Computed values

(2×1)-reconstructed Si(100) surface with one H per dimer atom, to which 1.7 HCl per nm² are then added, recoil ejection of H from the surface, H atom 0.56 Å below the topmost atom, with 1 H-Si bond to the surface, recoil along the outward surface normal, 1.18 nm² cell, 0 K
functional: r²SCAN molecular dynamics
remark: not checked against measurements
estimated residual outward kinetic energy of H after escape, for a recoil energy of 3.701 eV: 0.09 eV
estimated residual outward kinetic energy of H after escape, for a recoil energy of 5.207 eV: 1.65 eV

GaN(0001), with H on three in four of the top Ga atoms, recoil ejection of H from the surface, topmost H, bonded to 1 surface Ga atom, initial velocity along the outward normal, 1.05 nm² supercell, T = 0 K
functional: r²SCAN molecular dynamics
remark: not checked against measurements
estimated residual outward kinetic energy of H after escape, for a recoil energy of 3.63 eV: 0.09 eV
estimated residual outward kinetic energy of H after escape, for a recoil energy of 5.232 eV: 1.70 eV